[r2SCAN meta-GGA] non-crystalline In-Ga oxide of metal composition In:Ga = 1:1, In atom (bonded to 6 O; 3.46 Å from the defect) at an O vacancy holding one H (charge -1; as H on metal; the missing O was bonded to 3 In; nearest metals In at 1.6 Å, In at 2.1 Å, Ga at 3.1 Å, In at 3.5 Å and In at 3.6 Å) (remark: not checked against measurements; a learned potential made the glass; it may ionize in a larger cell; metals trap two of the electrons, and in HSE06 such forms are almost never as stable as charge +1; without the cell's charged background, about 0.2 eV higher per unit of positive charge; with the core hole its sign may differ): initial-state In 1s binding-energy shift (relative to its element's mean in the defect-free film) = -0.57 eV, initial-state In 1s binding-energy shift (relative to the same atom without the defect) = -0.21 eV
[r2SCAN meta-GGA] glassy InGaZnO4, In atom (bonded to 6 O; 3.44 Å from the defect) at an O vacancy holding one H (charge -1; as H on metal; the missing O was bonded to 2 Ga and 1 Zn; nearest metals Ga at 1.6 Å, Zn at 1.6 Å, Ga at 1.9 Å, Zn at 3.6 Å and Ga at 3.8 Å) (remark: not checked against measurements; a learned potential made the glass; metals trap two of the electrons, and in HSE06 such forms are almost never as stable as charge +1; includes a lasting rearrangement of the glass; without the cell's charged background, about 0.2 eV higher per unit of positive charge; with the core hole its sign may differ): initial-state In 1s binding-energy shift (relative to its element's mean in the defect-free film) = -0.15 eV, initial-state In 1s binding-energy shift (relative to the same atom without the defect) = 0.02 eV
[r2SCAN meta-GGA] a-InGaZnO (In:Ga:Zn = 4:1:1), In atom (bonded to 6 O; 3.77 Å from the defect) at an O vacancy holding one H (charge -1; as H on metal; the missing O was bonded to 2 In, 1 Ga and 1 Zn; nearest metals Zn at 1.8 Å, In at 1.8 Å, Zn at 2.5 Å, In at 2.7 Å and In at 3.5 Å) (remark: not checked against measurements; a learned potential made the glass; it may ionize in a larger cell; metals trap two of the electrons, and in HSE06 such forms are almost never as stable as charge +1; without the cell's charged background, about 0.2 eV higher per unit of positive charge; with the core hole its sign may differ): initial-state In 1s binding-energy shift (relative to its element's mean in the defect-free film) = -0.09 eV, initial-state In 1s binding-energy shift (relative to the same atom without the defect) = 0.06 eV
[r2SCAN meta-GGA] a-InGaZnO (In:Ga:Zn = 10:1:1), In atom (with a share of the trapped electrons; neighbours O at 2.12, 2.14, 2.15, 2.21 and 2.25 Å; nearest metal Zn at 3.18 Å; 2.26 Å from the defect) at an O vacancy (charge 0; the missing O was bonded to 4 In; nearest metals In at 1.7 Å, In at 2.3 Å, In at 2.6 Å, In at 2.7 Å and Ga at 3.4 Å) (remark: not checked against measurements; a learned potential made the glass; it may ionize in a larger cell; with the core hole its sign may differ): initial-state In 1s binding-energy shift (relative to its element's mean in the defect-free film) = 0.12 eV, initial-state In 1s binding-energy shift (relative to the same atom without the defect) = 0.37 eV
[r2SCAN meta-GGA] a-InGaZnO (In:Ga:Zn = 4:2:3), In atom (bonded to 5 O; 3.36 Å from the defect) at an O vacancy (charge +2; the missing O was bonded to 2 In and 2 Zn; nearest metals In at 2.2 Å, Zn at 2.3 Å, Zn at 2.4 Å, In at 2.5 Å and In at 3.4 Å) (remark: not checked against measurements; a learned potential made the glass; without the cell's charged background, about 0.2 eV higher per unit of positive charge; with the core hole its sign may differ): initial-state In 1s binding-energy shift (relative to its element's mean in the defect-free film) = 0.14 eV, initial-state In 1s binding-energy shift (relative to the same atom without the defect) = -0.06 eV
[r2SCAN meta-GGA] a-InGaZnO (In:Ga:Zn = 2:1:2), In atom (bonded to 6 O; 3.60 Å from the defect) at an O vacancy holding one H (charge -1; as H on metal; the missing O was bonded to 1 In, 1 Ga and 1 Zn; nearest metals Ga at 1.8 Å, Zn at 2.0 Å, In at 2.5 Å, Zn at 3.0 Å and Zn at 3.3 Å) (remark: not checked against measurements; a learned potential made the glass; it may ionize in a larger cell; metals trap two of the electrons, and in HSE06 such forms are almost never as stable as charge +1; includes a lasting rearrangement of the glass; without the cell's charged background, about 0.2 eV higher per unit of positive charge; with the core hole its sign may differ): initial-state In 1s binding-energy shift (relative to its element's mean in the defect-free film) = -0.15 eV, initial-state In 1s binding-energy shift (relative to the same atom without the defect) = -0.06 eV
[r2SCAN meta-GGA] non-crystalline In-Ga oxide of metal composition In:Ga = 1:2, In atom (with a share of the trapped electrons; neighbours O at 2.13, 2.23, 2.32 and 2.64 Å; nearest metal In at 2.88 Å; 2.04 Å from the defect) at an O vacancy holding one H (charge -1; as H on metal; the missing O was bonded to 4 In; nearest metals In at 2.0 Å, In at 2.1 Å, In at 2.2 Å, In at 2.8 Å and Ga at 3.3 Å) (remark: not checked against measurements; a learned potential made the glass; metals trap two of the electrons, and in HSE06 such forms are almost never as stable as charge +1; without the cell's charged background, about 0.2 eV higher per unit of positive charge; with the core hole its sign may differ): initial-state In 1s binding-energy shift (relative to its element's mean in the defect-free film) = 0.55 eV, initial-state In 1s binding-energy shift (relative to the same atom without the defect) = 0.19 eV
[r2SCAN meta-GGA] a-InGaZnO (In:Ga:Zn = 1:1:2), In atom (with a share of the trapped electrons; neighbours O at 2.12, 2.35 and 2.44 Å; nearest metal Zn at 2.85 Å; 2.89 Å from the defect) at interstitial H (charge -1; as a hydroxyl; nearest metals Zn at 2.3 Å, Zn at 2.5 Å, Zn at 2.6 Å, In at 2.9 Å and Zn at 2.9 Å) (remark: not checked against measurements; a learned potential made the glass; it may ionize in a larger cell; metals trap two of the electrons, and in HSE06 such forms are almost never as stable as charge +1; includes a lasting rearrangement of the glass; without the cell's charged background, about 0.2 eV higher per unit of positive charge; with the core hole its sign may differ): initial-state In 1s binding-energy shift (relative to its element's mean in the defect-free film) = 0.23 eV, initial-state In 1s binding-energy shift (relative to the same atom without the defect) = 0.23 eV
[r2SCAN meta-GGA] non-crystalline In-Zn oxide of metal composition In:Zn = 1:5, In atom (bonded to 5 O; 2.27 Å from the defect) at an O vacancy holding one H (charge -1; as H on metal; the missing O was bonded to 1 In and 3 Zn; nearest metals Zn at 1.8 Å, Zn at 2.2 Å, In at 2.3 Å, Zn at 2.5 Å and Zn at 3.1 Å) (remark: not checked against measurements; a learned potential made the glass; it may ionize in a larger cell; metals trap two of the electrons, and in HSE06 such forms are almost never as stable as charge +1; without the cell's charged background, about 0.2 eV higher per unit of positive charge; with the core hole its sign may differ): initial-state In 1s binding-energy shift (relative to its element's mean in the defect-free film) = 0.13 eV, initial-state In 1s binding-energy shift (relative to the same atom without the defect) = 0.00 eV
[r2SCAN meta-GGA] non-crystalline In-Zn oxide of metal composition In:Zn = 2:1, In atom (bonded to 5 O and 1 H; to 5 O without the defect; 2.10 Å from the defect) at interstitial H (charge -1; as H on metal; nearest metals Zn at 1.6 Å, In at 2.1 Å, In at 3.1 Å, In at 3.6 Å and Zn at 3.6 Å) (remark: not checked against measurements; a learned potential made the glass; usually not the lowest form at this charge; without the cell's charged background, about 0.2 eV higher per unit of positive charge; with the core hole its sign may differ): initial-state In 1s binding-energy shift (relative to its element's mean in the defect-free film) = -0.03 eV, initial-state In 1s binding-energy shift (relative to the same atom without the defect) = 0.02 eV
[r2SCAN meta-GGA] amorphous In-Ga-Zn oxide (In:Ga:Zn = 2:3:1), In atom (bonded to 6 O; 3.22 Å from the defect) at an O vacancy holding two H (charge 0; as two H on metals; the missing O was bonded to 1 In and 2 Ga; nearest metals Ga at 1.8 Å, In at 2.1 Å, Ga at 2.5 Å, Zn at 3.3 Å and Ga at 3.4 Å) (remark: not checked against measurements; a learned potential made the glass; with the core hole its sign may differ): initial-state In 1s binding-energy shift (relative to its element's mean in the defect-free film) = 0.00 eV, initial-state In 1s binding-energy shift (relative to the same atom without the defect) = 0.04 eV
[r2SCAN meta-GGA] a-InGaZnO (In:Ga:Zn = 5:1:3), In atom (bonded to 5 O; 3.95 Å from the defect) at interstitial H (charge -1; as a hydroxyl; nearest metals In at 2.5 Å, In at 2.6 Å, In at 2.6 Å, In at 2.7 Å and Zn at 3.4 Å) (remark: not checked against measurements; a learned potential made the glass; it may ionize in a larger cell; metals trap two of the electrons, and in HSE06 such forms are almost never as stable as charge +1; includes a lasting rearrangement of the glass; without the cell's charged background, about 0.2 eV higher per unit of positive charge; with the core hole its sign may differ): initial-state In 1s binding-energy shift (relative to its element's mean in the defect-free film) = 0.12 eV, initial-state In 1s binding-energy shift (relative to the same atom without the defect) = 0.36 eV
[r2SCAN meta-GGA] amorphous In-Ga-Zn oxide (In:Ga:Zn = 2:1:3), In atom (with a share of the trapped electrons; neighbours O at 2.13, 2.14 and 2.25 Å; nearest metal In at 2.82 Å; 4.56 Å from the defect) at interstitial H (charge -1; as a hydroxyl; nearest metals Zn at 2.4 Å, Ga at 2.5 Å, In at 2.7 Å, In at 2.7 Å and In at 2.7 Å) (remark: not checked against measurements; a learned potential made the glass; metals trap two of the electrons, and in HSE06 such forms are almost never as stable as charge +1; includes a lasting rearrangement of the glass; without the cell's charged background, about 0.2 eV higher per unit of positive charge; with the core hole its sign may differ): initial-state In 1s binding-energy shift (relative to its element's mean in the defect-free film) = 0.70 eV, initial-state In 1s binding-energy shift (relative to the same atom without the defect) = 0.62 eV
[r2SCAN meta-GGA] non-crystalline In-Ga oxide of metal composition In:Ga = 3:1, In atom (bonded to 5 O and 1 H; to 6 O without the defect; 1.95 Å from the defect) at an O vacancy holding two H (charge 0; as two H on metals; the missing O was bonded to 2 In and 2 Ga; nearest metals Ga at 2.1 Å, In at 2.1 Å, Ga at 2.2 Å, In at 2.5 Å and Ga at 3.3 Å) (remark: not checked against measurements; a learned potential made the glass; with the core hole its sign may differ): initial-state In 1s binding-energy shift (relative to its element's mean in the defect-free film) = 0.12 eV, initial-state In 1s binding-energy shift (relative to the same atom without the defect) = 0.26 eV
[r2SCAN meta-GGA] non-crystalline In-Zn oxide of metal composition In:Zn = 1:3, In atom (bonded to 5 O; 2.59 Å from the defect) at interstitial H (charge +1; as a hydroxyl; nearest metals Zn at 2.1 Å, Zn at 2.4 Å, In at 2.6 Å, In at 2.7 Å and Zn at 2.7 Å) (remark: not checked against measurements; a learned potential made the glass; includes a lasting rearrangement of the glass; without the cell's charged background, about 0.2 eV higher per unit of positive charge; with the core hole its sign may differ): initial-state In 1s binding-energy shift (relative to its element's mean in the defect-free film) = -0.02 eV, initial-state In 1s binding-energy shift (relative to the same atom without the defect) = 0.06 eV
[r2SCAN meta-GGA] a-InGaZnO (In:Ga:Zn = 2:1:1), In atom (with a share of the trapped electrons; neighbours O at 2.11, 2.17, 2.20 and 2.21 Å; nearest metal In at 2.86 Å; 3.76 Å from the defect) at an O vacancy holding one H (charge -1; as H on metal; the missing O was bonded to 1 In and 2 Ga; nearest metals Ga at 1.9 Å, In at 2.0 Å, Ga at 2.7 Å, Zn at 3.1 Å and Zn at 3.3 Å) (remark: not checked against measurements; a learned potential made the glass; it may ionize in a larger cell; metals trap two of the electrons, and in HSE06 such forms are almost never as stable as charge +1; without the cell's charged background, about 0.2 eV higher per unit of positive charge; with the core hole its sign may differ): initial-state In 1s binding-energy shift (relative to its element's mean in the defect-free film) = 0.01 eV, initial-state In 1s binding-energy shift (relative to the same atom without the defect) = -0.11 eV
[r2SCAN meta-GGA] amorphous In-Zn oxide (In:Zn = 1:2), In atom (bonded to 5 O; to 6 O without the defect; 2.62 Å from the defect) at an O vacancy holding two H (charge 0; as two H on metals; the missing O was bonded to 4 In; nearest metals In at 2.3 Å, In at 2.6 Å, In at 2.6 Å, In at 2.8 Å and Zn at 3.0 Å) (remark: not checked against measurements; a learned potential made the glass; with the core hole its sign may differ): initial-state In 1s binding-energy shift (relative to its element's mean in the defect-free film) = -0.26 eV, initial-state In 1s binding-energy shift (relative to the same atom without the defect) = 0.04 eV
[r2SCAN meta-GGA] a-InGaZnO (In:Ga:Zn = 5:1:6), In atom (bonded to 5 O; 2.72 Å from the defect) at interstitial H (charge +1; as a hydroxyl; nearest metals Zn at 2.5 Å, In at 2.6 Å, In at 2.7 Å, In at 3.1 Å and Ga at 3.2 Å) (remark: not checked against measurements; a learned potential made the glass; without the cell's charged background, about 0.2 eV higher per unit of positive charge; with the core hole its sign may differ): initial-state In 1s binding-energy shift (relative to its element's mean in the defect-free film) = -0.14 eV, initial-state In 1s binding-energy shift (relative to the same atom without the defect) = 0.28 eV
[r2SCAN meta-GGA] a-InGaZnO (In:Ga:Zn = 1:3:2), In atom (bonded to 4 O; 3.16 Å from the defect) at interstitial H (charge -1; as H on metal; nearest metals Zn at 1.7 Å, Zn at 2.1 Å, Ga at 2.5 Å, In at 3.2 Å and Zn at 3.4 Å) (remark: not checked against measurements; a learned potential made the glass; usually not the lowest form at this charge; without the cell's charged background, about 0.2 eV higher per unit of positive charge; with the core hole its sign may differ): initial-state In 1s binding-energy shift (relative to its element's mean in the defect-free film) = 0.04 eV, initial-state In 1s binding-energy shift (relative to the same atom without the defect) = -0.01 eV
[r2SCAN meta-GGA] amorphous In-Ga-Zn oxide (In:Ga:Zn = 1:2:1), In atom (bonded to 5 O; 3.94 Å from the defect) at an O vacancy (charge 0; the missing O was bonded to 1 In, 2 Ga and 1 Zn; nearest metals Ga at 1.6 Å, In at 1.7 Å, Ga at 2.5 Å, Zn at 2.6 Å and In at 3.8 Å) (remark: not checked against measurements; a learned potential made the glass; with the core hole its sign may differ): initial-state In 1s binding-energy shift (relative to its element's mean in the defect-free film) = 0.04 eV, initial-state In 1s binding-energy shift (relative to the same atom without the defect) = 0.10 eV
[r2SCAN meta-GGA] a-InGaZnO (In:Ga:Zn = 3:2:1), In atom (with a share of the trapped electrons; neighbours O at 2.16, 2.18, 2.21 and 2.37 Å; nearest metal In at 2.92 Å; 2.87 Å from the defect) at interstitial H (charge -1; as a hydroxyl; nearest metals Ga at 2.4 Å, In at 2.8 Å, In at 2.9 Å, In at 3.1 Å and Ga at 3.1 Å) (remark: not checked against measurements; a learned potential made the glass; metals trap two of the electrons, and in HSE06 such forms are almost never as stable as charge +1; includes a lasting rearrangement of the glass; without the cell's charged background, about 0.2 eV higher per unit of positive charge; with the core hole its sign may differ): initial-state In 1s binding-energy shift (relative to its element's mean in the defect-free film) = 0.32 eV, initial-state In 1s binding-energy shift (relative to the same atom without the defect) = 0.23 eV
[r2SCAN meta-GGA] glassy In2O3, In atom (bonded to 5 O; to 6 O without the defect; 2.63 Å from the defect) at an O vacancy holding one H (charge +1; as H on metal; the missing O was bonded to 4 In; nearest metals In at 2.2 Å, In at 2.2 Å, In at 2.4 Å, In at 2.6 Å and In at 3.6 Å) (remark: not checked against measurements; a learned potential made the glass; includes a lasting rearrangement of the glass; without the cell's charged background, about 0.2 eV higher per unit of positive charge; with the core hole its sign may differ): initial-state In 1s binding-energy shift (relative to its element's mean in the defect-free film) = -0.02 eV, initial-state In 1s binding-energy shift (relative to the same atom without the defect) = 0.01 eV
[r2SCAN meta-GGA] a-InGaZnO (In:Ga:Zn = 1:3:6), In atom (bonded to 5 O; to 6 O without the defect; 3.67 Å from the defect) at an O vacancy holding two H (charge 0; as two H on metals; the missing O was bonded to 1 In, 1 Ga and 2 Zn; nearest metals Ga at 1.8 Å, Zn at 1.8 Å, Zn at 2.5 Å, In at 2.9 Å and Zn at 3.5 Å) (remark: not checked against measurements; a learned potential made the glass; includes a lasting rearrangement of the glass; with the core hole its sign may differ): initial-state In 1s binding-energy shift (relative to its element's mean in the defect-free film) = 0.27 eV, initial-state In 1s binding-energy shift (relative to the same atom without the defect) = 0.28 eV
[r2SCAN meta-GGA] non-crystalline In-Ga oxide of metal composition In:Ga = 1:5, In atom (bonded to 6 O; 3.13 Å from the defect) at interstitial H (charge -1; as H on metal; nearest metals Ga at 1.6 Å, Ga at 2.0 Å, Ga at 2.4 Å, In at 3.1 Å and Ga at 3.2 Å) (remark: not checked against measurements; a learned potential made the glass; usually not the lowest form at this charge; without the cell's charged background, about 0.2 eV higher per unit of positive charge; with the core hole its sign may differ): initial-state In 1s binding-energy shift (relative to its element's mean in the defect-free film) = -0.75 eV, initial-state In 1s binding-energy shift (relative to the same atom without the defect) = -0.65 eV